crystal	case	method	remark	EB(Zr 3d5/2) (adsorbate-free surface E_vac = 0, calibrated to one experimental line) [eV]
ZrO2(-111) (monoclinic, hydroxylated, bridging OH at 4.5 nm⁻²)	surface Zr atom (bonded to 8 O; 1.9 Å below the adsorbate-free surface's top heavy atom) beside intact adsorbed BF3, surface concentration Γ = 0.75 nm⁻²	r2SCAN ΔSCF on r2SCAN+rVV10 geometries	its lab check passed, but had no case like this; its calibration, in a metal, may not carry over; a bond of the surface opens; less sure for a transition metal in a compound	186.36